{"formula": "InGaSSe", "case": "free-standing 2D crystal", "xc": "PBE+rVV10L", "remark": "doubtful", "EA [eV]": 4.49}
{"formula": "ordered InSe0.5S0.5", "case": "free-standing 2D crystal", "xc": "r2SCAN+D3(BJ)", "remark": "doubtful", "EA [eV]": 4.41}
{"formula": "GeBiSbTe4", "case": "free-standing 2D crystal", "xc": "rev-vdW-DF2", "remark": "doubtful", "EA [eV]": 5.01}
{"formula": "GeSb2Se4", "case": "free-standing 2D crystal", "xc": "GGA-PBE", "remark": "doubtful", "EA [eV]": 5.51}
{"formula": "SnSSe", "case": "free-standing 2D crystal, bilayer, one layer rotated by 180°, Se directly above S", "xc": "PBEsol+D3(BJ)+SOC", "remark": "doubtful", "EA [eV]": 5.76}
{"formula": "InTe", "case": "sheet, two layers, turned 180°, Te over Te", "xc": "PBE+D3(BJ)", "EA [eV]": 3.95}
{"formula": "WSSe", "case": "free-standing 2D crystal, bilayer, one layer rotated by 180°, Se directly above W", "xc": "DFT-LDA", "remark": "doubtful", "EA [eV]": 4.79}
{"formula": "In2S3", "case": "sheet", "xc": "PBE+D3", "EA [eV]": 5.76}
{"formula": "PtO2", "case": "free-standing 2D crystal", "xc": "MS2", "EA [eV]": 5.25}
{"formula": "MoTe2", "case": "free-standing 2D crystal, 180°-twisted bilayer with Te in the hollow position", "xc": "HSE", "EA [eV]": 3.62}
{"formula": "Bi2SeTe2", "case": "sheet, two layers, parallel, Te over Se", "xc": "DFT-LDA", "remark": "doubtful", "EA [eV]": 5.40}
{"formula": "Bi2Te3", "case": "free-standing 2D crystal", "xc": "HSEsol", "EA [eV]": 4.34}
{"formula": "BiSbSTe2", "case": "sheet, two layers, parallel, Te over Sb", "xc": "DFT-LDA", "remark": "doubtful", "EA [eV]": 5.78}
{"formula": "InS", "case": "free-standing 2D crystal, bilayer, one layer rotated by 180°, S directly above S", "xc": "HSE", "EA [eV]": 4.28}
{"formula": "SbBiSeTe2", "case": "sheet, two layers, turned 180°, Te over Te", "xc": "PBEsol+D3", "remark": "doubtful", "EA [eV]": 4.43}
{"formula": "SnS2", "case": "free-standing 2D crystal, two monolayers in the same orientation, sulfur above tin", "xc": "DFT-LDA", "EA [eV]": 5.76}
{"formula": "InSe", "case": "free-standing 2D crystal, bilayer, one layer rotated by 180°, Se directly above Se", "xc": "HSE", "EA [eV]": 4.23}
{"formula": "Bi2Se2Te", "case": "sheet, two layers, turned 180°, Se over Te", "xc": "HSE06@PBE", "EA [eV]": 4.52}
{"formula": "BiSbSe2Te", "case": "free-standing 2D crystal, bilayer, one layer rotated by 180°, Se directly above Sb", "xc": "r2SCAN+D3(BJ)", "EA [eV]": 4.58}
{"formula": "WSTe", "case": "free-standing 2D crystal", "xc": "HSE", "remark": "doubtful", "EA [eV]": 2.90}
{"formula": "WTe2", "case": "free-standing 2D crystal, bilayer, one layer rotated by 180°, Te directly above W", "xc": "WC", "EA [eV]": 3.67}
{"formula": "ordered In0.5Ga0.5S", "case": "free-standing 2D crystal, two monolayers in the same orientation, sulfur above gallium", "xc": "HSE06@PBE", "remark": "doubtful", "EA [eV]": 3.96}
{"formula": "WSeTe", "case": "free-standing 2D crystal, bilayer, one layer rotated by 180°, Te directly above W", "xc": "HSE06@PBE", "remark": "doubtful", "EA [eV]": 4.15}
{"formula": "CdSc2Se4", "case": "sheet, two layers, parallel, Se over Sc", "xc": "GGA-PBE", "EA [eV]": 4.12}
{"formula": "SiSSe", "case": "free-standing 2D crystal, two monolayers in the same orientation, selenium above sulfur", "xc": "PBE+D3(BJ)", "remark": "doubtful", "EA [eV]": 5.55}
{"formula": "PtSSe", "case": "sheet, two layers, turned 180°, Se over Se", "xc": "HSE", "remark": "doubtful", "EA [eV]": 5.07}
{"formula": "Cd2AsI", "case": "free-standing 2D crystal, bilayer, one layer rotated by 180°, I directly above As", "xc": "rSCAN", "EA [eV]": 4.02}
{"formula": "CdBr2", "case": "free-standing 2D crystal", "xc": "PBE+D3(BJ)", "EA [eV]": 3.91}
{"formula": "MoSSe", "case": "free-standing 2D crystal, two monolayers in the same orientation, sulfur above molybdenum", "xc": "vdW-DF-C09", "remark": "doubtful", "EA [eV]": 3.79}
{"formula": "NiBr2", "case": "free-standing 2D crystal", "xc": "PBE+D3(BJ)", "EA [eV]": 5.15}
{"formula": "InScSTe2", "case": "free-standing 2D crystal, bilayer, one layer rotated by 180°, S over deeper-lying Te", "xc": "GGA-PBE", "remark": "doubtful", "EA [eV]": 4.64}
{"formula": "PbI2", "case": "free-standing 2D crystal, parallel-stacked bilayer with I directly above non-interfacial I", "xc": "PBE+D3(BJ)", "EA [eV]": 3.81}